Simulation summary

HISS predicts that O vacancy in the vicinity of the a-SiO₂/a-La₂O₃ interface (layer: amorphous SiO₂, distance from interface 1: 6.0 Å, bonded atoms: 2 Si) (remark: one site in one model; shallow levels aren't counted) has a stable charge with the Fermi level at the VBM of amorphous La2O3 of 2 e and a stable charge with the Fermi level at the CBM of amorphous La2O3 of 0.00 e.

TASK predicts that O vacancy in the vicinity of the a-HfO₂/a-La₂O₃ interface (1.3 Å deep in the a-HfO₂ layer measured from interface 1, bonded to 3 Hf and 1 La) (remark: one site in one model; shallow levels aren't counted; the defect moves or rebonds away from this site; a lower structure may be missing) has a stable charge with the Fermi level at the VBM of amorphous La2O3 of 2 e and a stable charge with the Fermi level at the CBM of amorphous La2O3 of -2 e.